First-principles data

Task: estimate the PBEsol result for Ti$_\text{Mn}$ in AlMn in Pm$\bar{3}$m, No. 221 (1 in 16).
Answer: electronic DOS in a window of about ±0.4 eV centered on the Fermi energy 0.966 states/eV per atom, spin polarization near the Fermi level -66.32 % and highest spin moment of any atom 2.237 Bohr magnetons

Task: estimate the r2SCAN result for Ag2Cd4InGaSe8 in Amm2.
Answer: calculated band-gap energy 0.73 eV

Q: What does PBEsol give for Ag substituting for Pd (next to 2 Cu, 2 In and 8 Pd) in Pd6CuIn in P4/mmm (1 in 24)?
A: The substitution energy E$_{sub}$ is 0.20 eV.

Task: estimate the PBEsol result for S$_\text{Te}$ in Hf$_{3}$Te in P1, No. 1 (1 in 8).
Answer: substitution energy E$_{sub}$ -1.28 eV